Computed values

Task: estimate the DFT (PBEsol) result for Ta substituting for Ni (Ta_Ni) (site 1 of 2) in alpha-MoNiO4 (1 in 4) (remark: doubtful).
Answer: substitution energy -4.03 eV

Task: estimate the DFT (r2SCAN) result for the Sc4Ge2O (1 0 0) surface (I4/mmm) (6.2 Å film).
Answer: surface energy 1.35 J/m²

Task: estimate the r2SCAN+D3(BJ) result for MoTa3S6Se2 (Imm2).
Answer: lattice constant a 3.321 Å, lattice constant b 24.54 Å and lattice constant c 5.753 Å

Q: What does DFT (PBEsol) give for Au substituting for Sn (Au_Sn) in D019 SnTi3 (1 in 6)?
A: The density of states within about 0.4 eV of the Fermi level is 1.209 states/eV per atom.

Q: What does DFT (PBEsol) give for a (10-10) film of Ca3PtAl3Sn2 (about 12 Å thick (on the ordered crystal's own axes), with Mg for the outermost Ca)?
A: The density of states within about 0.2 eV of the Fermi level is 0.386 states/eV per atom.

Q: What does HISS give for PdRhAs (P4/nmm)?
A: The calculated band gap is 0.00 eV.

Task: estimate the PET-OMat-S (machine-learned potential) result for AlCuLaSi2 (I-4m2) (remark: without LO-TO splitting).
Answer: highest zone-center phonon 361 cm⁻¹

Task: estimate the hybrid DFT (HSE06) result for LaAg3Al (I4mm).
Answer: density of states within about 0.4 eV of the Fermi level 0.599 states/eV per atom

Q: What does PET-MAD-S 1.6 (machine-learned potential) give for BaHBr2 (P2/m)?
A: The shear modulus (Hill average) is 10.65 GPa, the Young's modulus (Hill average) is 28.10 GPa, the Poisson's ratio (Hill average) is 0.319, the longitudinal speed of sound in a polycrystal is 3.064 km/s, the transverse speed of sound in a polycrystal is 1.579 km/s and the elastic Debye temperature is 171.4 K.

Task: estimate the hybrid DFT (HSE06) result for the (10-10) surface of Y3PtPd2Sn3 (P-62m) (19.3 Å film).
Answer: calculated band gap 0.00 eV

Task: estimate the hybrid DFT (HSE06) result for MnW4 (I4/m) (remark: doubtful: it includes the strain energy of another functional's geometry).
Answer: formation energy 0.28 eV per atom

Q: What does hybrid DFT (HSE06) give for P substituting for Se (P_Se) in Cd6S5Se (P2/m) (1 in 4)?
A: The calculated widest gap near the Fermi level is 0.378 eV and the calculated gap between filled and empty levels is 0.000 eV.

Q: What does DFT (r2SCAN) give for the (11-20) surface of UPt2Sn (P63/mmc) (6.2 Å film) (remark: doubtful)?
A: The magnetic moment is 0.39 μB per atom.

Task: estimate the PET-OMAD-S (machine-learned potential) result for Cl substituting for S (Cl_S) in PtPS (P2_13) (1 in 16).
Answer: substitution energy 1.22 eV

Q: What does hybrid DFT (HSE06) give for W substituting for Ti (W_Ti) (site 3 of 4) in Nb3Ti5CN7 (Cm) (1 in 10) (remark: doubtful: it includes the strain energy of another functional's geometry)?
A: The substitution energy is 3.50 eV.

Task: estimate the optB88-vdW result for Co2Ru4Ge2Si (Amm2) (remark: doubtful: it includes the strain energy of another functional's geometry).
Answer: formation energy -0.05 eV per atom